First-principles data

[r2SCAN-D4//ωB97X-D3(BJ)] F⁺ fragment ion production via e⁻ + ZrHF → ZrH + F⁺ + 2e⁻ in the gas phase (remark: not checked against measurements; a ground state's spin is unsure): reaction threshold energy from thermochemistry at 0 K = 24.21 eV